Calculated properties

Q: What does optB88-vdW//rev-vdW-DF2 give for the loss of F from Al(N(CH<sub>3</sub>)<sub>2</sub>)F* to form Al(N(CH<sub>3</sub>)<sub>2</sub>)* and F* on the mixed Al/Ru termination of RuAl(110) (remark: the same calculation in rev-vdW-DF2 missed its lab check; the top lies below the separated reactants or products)?
A: The E<sub>TS</sub> − E<sub>IS</sub>, with the adsorbed reactant as initial state is 0.92 eV.

Q: What does r²SCAN give for Y<sub>Ge</sub>-P<sub>Ge</sub> in alpha-quartz germanium dioxide (P3<sub>1</sub>21, #152) (lowest-energy structure taken separately for each charge) (remark: not checked against measurements)?
A: The minimum principal component of the elastic dipole tensor for q = 0 (positive = expansive) is -1.2 eV, the P<sub>2</sub> (q = 0), elastic dipole tensor eigenvalue with P<sub>1</sub> ≤ P<sub>2</sub> ≤ P<sub>3</sub> (positive for expansion) is 3.4 eV and the largest eigenvalue of the defect force-dipole tensor at charge 0 (positive when the defect expands the lattice) is 8.8 eV.

Q: What does r2SCAN+rVV10 give for the band of the bend of OH bonded to Si (mixed with the Si-O stretch of OH bonded to Si; motion of the slab's own bonds; the 2nd highest in wavenumber of 3 such; one mode per cell) at the reacting site after the step Ge-O-H* + HfCl4 → Ge-O-HfCl3* + HCl (earlier: GeCl4 binds at O-H and loses Cl as HCl, then H2O replaces the grafted group's Cl with OH, releasing HCl (three times)) on alpha-cristobalite SiO<sub>2</sub> (101) surface carrying 4.9 × 10¹⁴ single silanols/cm² (cell area 1.6 nm²) (remark: such values missed their lab check in r2SCAN+rVV10; the product may have lower forms)?
A: The harmonic vibrational wavenumber ν̃ is 960 cm⁻¹.

Task: estimate the rev-vdW-DF2 result for the band of the antisymmetric Mo-O stretch of O bonded to two Hf and Mo (mixed with the skeletal bend at Hf bonded to seven O; skeletal bend at Mo bonded to five O; the higher in wavenumber of 2 such; one mode per cell) at the reacting site after the step O-H* + O-MoO2Cl* → (O)2MoO2* + HCl (earlier: MoO2Cl2 binds at O-H and loses Cl as HCl) on hydroxylated m-HfO<sub>2</sub>(001) with 7.6 bridging OH/nm² (cell area 1.1 nm²) (remark: the product may have lower forms).
Answer: mean internuclear distance r of the bonds taking part in the stretch 1.948 angstrom